* SiO$_2$(101) (α-cristobalite, 4.9 single silanols/nm²), reaction Zn-O-H* + GaMe3 → Zn-O-GaMe2* + CH4 (next cycle's ligand exchange; following O-H* + ZnMe2 → O-ZnMe* + CH4 and then O-ZnMe* + H2O → O-Zn(OH)* + CH4; the grafted Zn is bonded to one O and one OH of the surface), in-plane supercell area of 1.63 nm²: rev-vdW-DF2//r2SCAN+rVV10 (remark: not checked against measurements) adsorption energy prior to reaction (negative values indicate binding) -0.86 eV, reaction energy after byproduct desorption, relative to the separated reactants -1.24 eV, net energy change for adsorption plus surface reaction, starting from separated reactants and excluding product desorption -1.32 eV, E$_{des}$ of the gas-phase product 0.08 eV